According to MS1, the Si_{Sn} defect in stannite copper cadmium tin sulfide (I4̄2m) (site fraction 1/4) (remark: doubtful: it includes the strain energy of another functional's geometry) has a substitutional energy of -0.71 eV. According to LDA, the Cl_{Se} defect in rock-salt magnesium selenide (Fm3̄m) (site fraction 1/27) (remark: doubtful: it includes the strain energy of another functional's geometry) has a substitutional energy of -0.04 eV. At the r2SCAN+SOC level, the In_{Au} defect in AuPd₃Ca₂Si₄ (P4̄m2) (site fraction 1/4) shows a substitutional energy of 0.91 eV. At the AM05 level, a vanadium atom occupying a Hf lattice site in TaHfB₄ (P6/mmm) (site fraction 1/4) (remark: doubtful: it includes the strain energy of another functional's geometry) shows a substitutional energy of 1.47 eV. At the HSE06 level, a vanadium atom occupying a Nb lattice site in niobium oxytriiodide (NbOI₃) (C2) (site fraction 1/6) (remark: doubtful: it includes the strain energy of another functional's geometry) shows a substitutional energy of 1.22 eV. At the r2SCAN+rVV10 level, Fe substituting for Pt (site 2 of 2) in D022 VPt3 (I4/mmm) (1 in 24) (remark: doubtful: it includes the strain energy of another functional's geometry) shows a substitutional energy of 0.50 eV. At the SOGGA level, Nb substituting for La in delafossite LaCuO2 (R-3m) (1 in 8) (remark: doubtful: it includes the strain energy of another functional's geometry) shows a substitutional energy of 4.55 eV. According to r2SCAN, the Ti_{Sn} defect in cobalt distannide (CoSn₂) (I4/mcm) (site fraction 1/16) has a substitutional energy of -0.84 eV. According to r2SCAN, Rb substituting for Ba in Ba2MgTeO6 (Fm-3m) (1 in 8) has a substitutional energy of 5.15 eV. According to PET-OMat-S (machine-learned potential), the Au_{Pd} defect in Ni₄PdV (F4̄3m) (site fraction 1/4) has a substitutional energy of 0.20 eV. According to r2SCAN, the Pb_{Al} defect in Al₂V₃C (P4₁32) (site fraction 1/8) has a substitutional energy of 2.57 eV. According to r2SCAN, the C_{B} defect (4-fold site) in α-potassium octahydrotriborate (site fraction 1/12) has a substitutional energy of 1.14 eV. According to PBEsol, C substituting for B (10-fold site) in Mo5B3 (Fmmm) (1 in 12) has a substitutional energy of 1.94 eV. According to PBEsol, Pt substituting for Ru (site 5 of 5) in RuIr (Cm) (1 in 15) has a substitutional energy of 0.38 eV. At the r2SCAN level, the Si_{Ge} defect in Cu₂YMg₂Ge₂ (R3̄m) (site fraction 1/14) shows a substitutional energy of 0.02 eV. At the optB88-vdW level, the S_{Se} defect in famatinite-type Cu₃AsSe₄ (site fraction 1/16) (remark: doubtful: it includes the strain energy of another functional's geometry) shows a substitutional energy of -0.38 eV. At the MS2 level, the N_{C} defect in InMo₄GeC₂ (P6̄m2) (site fraction 1/8) (remark: doubtful: it includes the strain energy of another functional's geometry) shows a substitutional energy of -0.02 eV. According to PBEsol, the Ta_{Ge} defect in chalcopyrite zinc germanium arsenide (I4̄2d) (site fraction 1/8) has a substitutional energy of 1.45 eV. At the r2SCAN level, the La_{Y} defect in TaYN₂ (Pnma) (site fraction 1/8) shows a substitutional energy of 1.13 eV. According to PBEsol, Mn substituting for Sc in Sc6MoO12 (R-3) (1 in 18) has a substitutional energy of 5.22 eV. According to r2SCAN+SOC, the S_{C} defect (next to 2 W) in WYC₂ (Pnma) (site fraction 1/16) (remark: doubtful: it includes the strain energy of another functional's geometry) has a substitutional energy of -0.97 eV. According to LDA, the Zn_{Ga} defect (next to 4 As) in Al₄Ga₂As₅Sb (R3) (site fraction 1/8) (remark: doubtful: it includes the strain energy of another functional's geometry) has a substitutional energy of 0.69 eV. At the HSE06 level, the Pb_{In} defect (site 1 of 3) in AlIn₃Cu₄Se₈ (P1) (site fraction 1/6) shows a substitutional energy of 1.62 eV. At the PET-OMat-S (machine-learned potential) level, the Au_{Cu} defect (4-fold site) in Cu₃AgSr₂As₄ (C222) (site fraction 1/9) shows a substitutional energy of -0.12 eV. According to HSE06, the Fe_{Co} defect in Zn₃Co₂Hf₃ (P31m) (site fraction 1/6) has a substitutional energy of 1.14 eV. According to r2SCAN+D3(BJ), the Cl_{F} defect in K₃SeO₄F (I4/mcm) (site fraction 1/4) (remark: doubtful: the cell isn't fully relaxed) has a substitutional energy of 1.73 eV. According to MS-B86bl, the In_{Au} defect (12-fold site) in Au₅Pd₅Sr₂ (Pmmm) (site fraction 1/10) (remark: doubtful: it includes the strain energy of another functional's geometry) has a substitutional energy of -0.49 eV. According to r2SCAN, the Hf_{Ti} defect (site 1 of 2) in Ti₃Ba₄O₁₀ (Fmm2) (site fraction 1/6) has a substitutional energy of -1.10 eV. At the AM05 level, Ag substituting for Ru (site 2 of 3) in Ru5Rh2Al7 (P2/m) (1 in 10) (remark: doubtful: it includes the strain energy of another functional's geometry) shows a substitutional energy of 0.42 eV. At the mBEEF level, Ru substituting for Ni in δ-Al3Ni2 (P-3m1) (1 in 12) (remark: doubtful: it includes the strain energy of another functional's geometry) shows a substitutional energy of 0.50 eV. At the vdW-DF2 level, the Ag_{Si} defect in stannite ZnCu₂SiTe₄ (I4̄2m) (site fraction 1/5) (remark: doubtful: it includes the strain energy of another functional's geometry) shows a substitutional energy of 0.63 eV. According to PBEsol, Cl substituting for Se in Sn3SeTe2 (P-3m1) (1 in 4) (remark: doubtful) has a substitutional energy of 0.16 eV.